{"compound": "Ge(111), with one H on each top Ge atom", "system": "etch step (*Ge)GeF3 + H2O(g) → *GeH + GeF3(OH)(g) (H2O breaking the last Ge-Ge back bond; once the site has reacted with 2 HF), 1.25 nm² cell", "method": "transition-state theory on rev-vdW-DF2//r2SCAN+rVV10", "remark": "r2SCAN+rVV10 missed its lab check on barriers", "common logarithm of the rate in s⁻¹ per empty site for crossing the barrier from the gas at 1 Torr and 25 °C": -18.6, "common logarithm of the rate in s⁻¹ per empty site for crossing the barrier from the gas at 1 Torr and 250 °C": -9.1, "common logarithm of the rate in s⁻¹ per empty site for crossing the barrier from the gas at 1 Torr and 600 °C": -3.8, "log10 of the rate constant in s⁻¹ for passage from the adsorbed state through the TS at 25 °C": -13.9, "log10 of the rate constant in s⁻¹ for passage from the adsorbed state through the TS at 250 °C": -2.8, "log10 of the rate constant in s⁻¹ for passage from the adsorbed state through the TS at 600 °C": 3.2}
{"compound": "reaction Sc(MeCp)3(g) + SiH3CH3(g) → ScSi(s) + 3 cyclo[C(CH2)CHCHCHCH](g) + 5/2 H2(g) + CH4(g)", "method": "rev-vdW-DF2", "remark": "this method missed its lab check, putting depositions too far uphill", "reaction energy without zero-point or thermal corrections [eV]": 5.14, "ΔG_rxn (200 °C, each gas at 1 bar) [eV]": 1.78, "ΔG_rxn (300 °C, each gas at 1 bar) [eV]": 1.18, "ΔG_rxn (400 °C, each gas at 1 bar) [eV]": 0.58}
{"compound": "AlH3(N(CH3)3)(a) → AlH2(N(CH3)3)(a) + H(a) on RuAl (110) with Al/Ru termination", "method": "harmonic transition-state theory on rev-vdW-DF2", "remark": "this method missed its lab check on barriers; it probably has a faster way to split", "lg(k_fwd/s⁻¹) at 200 °C": 12.9, "lg(k_fwd/s⁻¹) at 300 °C": 13.0, "lg(k_fwd/s⁻¹) at 400 °C": 13.0, "base-10 logarithm of the per-site reverse rate constant in s⁻¹ at 300 °C and unit coverages": 9.9, "log10 γ at 300 °C, γ = reaction probability per gas-surface collision": 0.0}
{"compound": "reactant complex of the gas-phase reaction Ta(N(CH3)2)5 + SiH3OH → Ta(N(CH3)2)4(OSiH3) + HN(CH3)2", "system": "singlet; second reactant: a molecular model of a lone silanol, in its smallest model; surface modeled: silica", "method": "r2SCAN-D4//ωB97X-D3(BJ)", "remark": "not checked against measurements", "enthalpy relative to the separated reactants at 298 K [kJ/mol]": -24.4}
{"compound": "amorphous ternary oxide containing indium and gallium in a mole ratio of 2 to 1", "system": "O atom (neighbours Ga at 1.86 Å (which has 4 O), Ga at 1.90 Å (5 O), In at 2.28 Å (6 O), In at 2.45 Å (6 O)), defect-free, melt-quenched sample 2, broadened by 1 eV, energy scale aligned to the experimental peak of ZnO", "method": "r2SCAN with a full core hole", "remark": "such values missed their lab check; a learned potential made the glass", "X-ray absorption onset E_onset at the O K edge (0.25 Mb criterion) [eV]": 532.52, "centre of gravity of the oxygen K-edge X-ray absorption spectrum over 528–548 eV [eV]": 538.58, "location of the 1st of 2 maxima in the O K-edge absorption cross-section [eV]": 534.8, "O K-edge NEXAFS peak energy (2nd peak out of 2) [eV]": 538.6}
{"compound": "reactant complex of the gas-phase abstraction Ir(Me-amd)(CO)2 + CH3 → Ir(CH3NC(CH3)NCH2)(CO)2 + CH4", "system": "doublet; Me-amd: N,N'-dimethylacetamidinate", "method": "PBE0-D3(BJ)//ωB97X-D3(BJ)", "remark": "not checked against measurements", "enthalpy relative to the separated reactants at 298 K [kJ/mol]": -7.2}
{"compound": "amorphous SiOCN containing 11 atomic percent hydrogen (modeled as Si40O40N18C10H14)", "system": "reaction Si-N + CH3OH → Si-OCH3 + H-N of one molecule with one Si-N bond, one 1.72 Å Si-N bond singled out for a low TS, attacked Si center bearing 1 O and 3 N, outgoing N attached to 1 H and 2 Si with its other bonds 116° and 116° from the one that breaks", "method": "r2SCAN+rVV10", "remark": "the glass is a bond-switching model; the attacked bond doesn't fully break", "ZPE(TS) − ZPE(free gas) − ZPE(empty glass) [eV]": -0.05, "zero-point contribution to the energy of reaction (referenced to the isolated molecule and pristine glass) [eV]": 0.10}
{"compound": "amorphous indium gallium zinc oxide with an atomic ratio of In:Ga:Zn = 2:1:3", "system": "melt-quench model no. 4, without defects", "method": "r2SCAN ΔSCF", "remark": "such values missed their lab check; a learned potential made the glass", "offset of the average oxygen 1s minus indium 3d binding-energy difference from the crystalline In2O3 value [eV]": -0.07, "change in the average O 1s − Ga 2p binding energy difference relative to crystalline β-Ga2O3 [eV]": -0.56, "offset of the average oxygen 1s minus zinc 2p binding-energy difference from the crystalline ZnO value [eV]": -0.51}
{"compound": "ZrB2", "space_group": "P6/mmm, hexagonal", "system": "(10-10) cleavage, isostructural with AlB2, split between atomic planes initially 0.91 Å apart, exposing B on one face and Zr on the opposite face", "method": "r2SCAN", "number of broken bonds per unit area [per nm²]": 62.2, "constrained (uniaxial-strain) modulus M normal to the plane [GPa]": 575}
{"compound": "beta-Ga2O3", "space_group": "C2/m, monoclinic", "system": "Ge_Ga–Ti_Ga complex, charge +1, spin 1/2, on the Ga site with 4 O at a mean 1.84 Å and the Ga site with 6 O at a mean 2.00 Å, about C1 symmetry, nucleus: O with 2 Ga at 1.82 to 1.94 Å and 1 Ti at 2.00 Å, 2.0 Å from the atom with the most spin", "method": "HSE06", "isotropic part of the ¹⁷O hyperfine tensor [MHz]": 5.21, "¹⁷O anisotropic HFCC A_aniso (A∥ = A_iso + 2A_aniso) [MHz]": -2.29, "eQV_zz/h at the ¹⁷O nucleus [MHz]": -4.05, "η_Q": 0.81, "net unpaired spin inside the atomic Voronoi polyhedron [electrons]": 0.020, "N_s↑ − N_s↓ in the atom's PAW sphere [electrons]": -0.001}
{"compound": "amorphous InGaZnO4 quenched at 3 K/ps", "system": "nearest metal to an H on metal at interstitial H (charge -1)", "method": "LAK on r2SCAN geometries", "remark": "such values missed their lab check; a learned potential made the glass; some sites include a lasting rearrangement of the glass; most sites probably have a lower form", "average absolute value of e²qQ/h (C_Q) for ⁶⁷Zn at 16 such sites occupied by zinc [MHz]": 20.4, "minimum absolute nuclear quadrupole coupling constant C_Q of zinc-67 among 16 sites where that atom is zinc [MHz]": 6.2, "⁶⁷Zn NMR quadrupolar coupling magnitude abs(C_Q), highest of 16 Zn sites [MHz]": 36.5, "1σ spread in the magnitude of C_Q(⁶⁷Zn) across 16 Zn sites [MHz]": 10.0, "⁶⁷Zn NQCC magnitude abs(C_Q), averaged over the 6 sites where it is bonded to 4 O and 1 H [MHz]": 20.7}
{"compound": "Si(100)-(2×1), with one H on each dimer atom", "system": "recoil ejection of H from the surface, kick 50° from the outward normal at a random open azimuth to the H atom, which has 1 H-Si bond to the surface and is outermost, 1.18 nm² cell at 0 K", "method": "r2SCAN molecular dynamics", "remark": "this method missed its lab check on differences between elements' cohesive energies; a weaker kick sends it skimming sideways, and might free it in the end; from the kinematics of one elastic head-on hit from behind, so not a sputtering threshold", "lowest helium ion kinetic energy that can impart the threshold recoil [eV]": 7.14, "lowest neon ion kinetic energy that can impart the threshold recoil [eV]": 25.3, "lowest argon ion kinetic energy that can impart the threshold recoil [eV]": 47.8, "lowest krypton ion kinetic energy that can impart the threshold recoil [eV]": 97.7, "lowest xenon ion kinetic energy that can impart the threshold recoil [eV]": 152, "lowest primary electron energy able to impart the threshold recoil [keV]": 2.11}